Computed values

a-O66.67Te33.33, N at an interstitial site, mean over sites; HSE06 (remark: this method missed its lab check; a learned potential made the glass); vertical level below conduction band (charge 0 to -1) 0.26 eV
ScMnPt2 in I4/mmm; r²SCAN; field gradient Vzz (Pt) 7.31 ×10²¹ V/m²; field gradient's asymmetry (Pt) 0.00
Mn2ZrNbO8 in Cmmm; r²SCAN; Curie Weiss temperature -150 K
FeNi9Ga2 in P4/mmm; r2SCAN+SOC; magnetic anisotropy constant -0.19 MJ/m³; magnetic anisotropy energy -0.026 meV per magnetic atom